Simulation summary

single cobalt adatom at an A-type step, with its square microfacet, on Pd(111) by transition-state theory on PBEsol (remark: the same calculation in r2SCAN+rVV10 missed its lab check on barriers; the adatom is metastable, as it's lower once it enters or rearranges the surface) -> per-path rate constant for hopping along the foot of the step at 25 °C 40 s⁻¹, per-path rate constant for hopping along the foot of the step at 100 °C 6900 s⁻¹, per-path rate constant for hopping along the foot of the step at 250 °C 2.4e+06 s⁻¹, per-path rate constant for hopping along the foot of the step at 400 °C 6.3e+07 s⁻¹
monoclinic (P21/c) ZrO2 with C on 3.12% of the anion sites and compensating vacancies on 3.12% of the O sites, stress-free, Zr32C2O60 cell by HSE06 (remark: not checked against measurements) -> shortest cell edge in the pseudocubic setting 5.167 angstrom, intermediate pseudocubic lattice parameter 5.202 angstrom, longest pseudocubic lattice parameter 5.338 angstrom
4H-SiC, pair made of a C-on-Si antisite defect and substitutional Mg on the Si site, 4H polytype, charge +1, spin 3/2, on the hexagonal site of Si and the quasi-cubic site of Si, about Cs symmetry, nucleus: C with 3 Si at 1.86 Å and 1 Mg at 2.24 Å, 5.23 Å from the atom with the most spin by r²SCAN on HSE06 geometries (remark: in a test radical the isotropic part was over 25% off the all-electron value) -> isotropic ¹³C hyperfine coupling constant 22.3 MHz, b(¹³C) (where A∥ = a + 2b) 11.7 MHz
AlN(10-10), with one NH2 on each top Al and one H on each top N, C atom (in C9H17N2Zr; bonded to H, 2 C and Zr; one of 5 alike) of the adsorbed product of the step N-H* + ZrCp(NMe2)3 → N-Zr(C5H5)(NMe2)2* + HNMe2, coverage 1.08 per nm² by HSE06 ΔSCF on r²SCAN+rVV10 geometries (remark: not checked against measurements; the product may have lower forms) -> core-level shift of C 1s relative to C bonded to H, 2 C and Zr in gaseous ZrCp(NMe2)3 -1.36 eV